With DFT-r2SCAN, we obtain for InNi₂Er₄Ge₄ (C2/m) an Er 5d PDOS at EF (states/eV/Er atom) of 0.33, a Ni 3d PDOS at EF (states/eV/Ni atom) of 0.38, an In 5s PDOS at EF (states/eV/In atom) of 0.013, an In 5p PDOS at EF (states/eV/In atom) of 0.15, a Ge 4s PDOS at EF (states/eV/Ge atom) of 0.012 and a Ge 4p PDOS at EF (states/eV/Ge atom) of 0.16.